Simulation summary

| Formula | Symmetry | Functional | G-modulus [GPa] | Young's modulus of elasticity [GPa] | Poisson ratio | Volumetric mass density [g/cc] | Incompressibility K [GPa] | AU | measured |
|---|---|---|---|---|---|---|---|---|---|
| Y3Pd2Pt | P21/m | DFT-r2SCAN | 31.2 | 84.5 | 0.35 | 8.42 | 95.3 | 0.43 | - |
| Ca₄HoO(BO₃)₃ | Cm | DFT-r2SCAN | 45.4 | 120 | 0.32 | 3.88 | 111 | 0.42 | - |
| VCrMnGe | F4̄3m | DFT-r2SCAN | 94.7 | 244 | 0.29 | 7.74 | 190 | 0.92 | - |
| Nb₂Pd₉Zn | P4/mmm | DFT-r2SCAN | 84.3 | 221 | 0.31 | 11.1 | 195 | 0.39 | - |
| TiRh₅As | P4/mmm | DFT-r2SCAN | 108 | 281 | 0.29 | 10.3 | 227 | 0.37 | - |
| NiInGaO4 | Imma | r2SCAN+U | 77.5 | 205 | 0.32 | 6.50 | 189 | 0.12 | - |
| SrMg2Au2Ga2 | R-3m | DFT-r2SCAN | 31.0 | 79.8 | 0.29 | 7.26 | 58.2 | 0.63 | - |
| Cu₄AuIn | F4̄3m | DFT-r2SCAN | 30.6 | 85.4 | 0.39 | 11.2 | 134 | 0.33 | - |
| Fe₆Pd₅Pt | Immm | DFT-r2SCAN | 75.9 | 200 | 0.32 | 10.7 | 185 | 0.93 | - |
| C₁₄H₁₂N₂O₆Zn | C2/c | r2SCAN+rVV10 | 9.9 | 26.7 | 0.35 | 1.91 | 28.4 | 3.7 | - |
| Hf₃CoNi₂Al₃ | P6̄2m | DFT-r2SCAN | 68.1 | 179 | 0.31 | 9.52 | 159 | 2.3 | - |
| YCoGe₃ | Cmmm | DFT-r2SCAN | 62.5 | 158 | 0.26 | 6.80 | 108 | 0.12 | - |
| Ni₃MoTe₄ | P4̄3m | DFT-r2SCAN | 20.1 | 52.5 | 0.31 | 6.86 | 45.6 | 0.03 | - |
| Ti₂Pd₃Cu₃ | R32 | DFT-r2SCAN | 39.5 | 110 | 0.39 | 9.01 | 173 | 5.3 | - |
| LaRuRh₂Ga₄ | R3̄m | DFT-r2SCAN | 61.3 | 158 | 0.29 | 8.70 | 122 | 0.90 | - |
| Au₂InAl | P2₁/m | DFT-r2SCAN | 21.8 | 60.9 | 0.40 | 11.7 | 92.1 | 5.9 | - |
| FeGa2SnO6 | P1 | r2SCAN+U | 71.9 | 192 | 0.33 | 6.42 | 189 | 0.57 | - |
| Ni₅AlTe₂ | I4/mmm | r2SCAN+rVV10 | 34.5 | 83.8 | 0.22 | 7.44 | 46.5 | 1.6 | - |
| Sr3Pd4Ga4 | I-43m | DFT-r2SCAN | 30.8 | 81.3 | 0.32 | 6.61 | 76.3 | 0.25 | - |
| NaBS₂O₈ | P2/c | DFT-r2SCAN | 16.6 | 42.5 | 0.28 | 2.46 | 29.7 | 2.6 | - |
| WPt₈ | I4/mmm | DFT-r2SCAN | 86.7 | 236 | 0.36 | 21.1 | 281 | 0.30 | - |
| Y₄AgGa₁₂ | Im3̄m | DFT-r2SCAN | 47.2 | 118 | 0.25 | 6.69 | 80.3 | 0.10 | - |
| VCo₄Ga₃ | I4/mmm | DFT-r2SCAN | 90.5 | 234 | 0.29 | 8.77 | 187 | 0.71 | - |
| C₇H₄Ag₂O₆S | P1̄ | r2SCAN+rVV10 | 9.8 | 27.0 | 0.38 | 3.30 | 28.8 | 11 | - |
| Zr₆PdZn | I4/mmm | DFT-r2SCAN | 44.1 | 117 | 0.32 | 7.14 | 108 | 1.0 | - |
| Ti6Al2Ge | P-62m | DFT-r2SCAN | 63.3 | 162 | 0.28 | 4.55 | 120 | 0.65 | - |
| BaSrGe | Pnma | DFT-r2SCAN | 16.2 | 40.9 | 0.26 | 4.51 | 28.2 | 0.19 | - |
| Y₃PTe₂ | C2/m | r2SCAN+rVV10 | 44.1 | 110 | 0.25 | 5.71 | 72.9 | 1.1 | - |
| InI2 | Pnna | r2SCAN+rVV10 | 6.0 | 15.7 | 0.31 | 4.83 | 13.8 | 0.31 | density 4.71 g/cm³ (298 K) |
| ScZrGa₂ | Amm2 | DFT-r2SCAN | 63.4 | 158 | 0.24 | 5.86 | 102 | 0.91 | - |
| Mg₆Pd₅Zn | Immm | DFT-r2SCAN | 33.2 | 89.3 | 0.34 | 6.45 | 94.8 | 3.6 | - |
| BeZnSn₂As₄ | I4̄ | DFT-r2SCAN | 40.7 | 101 | 0.24 | 5.35 | 65.1 | 0.46 | - |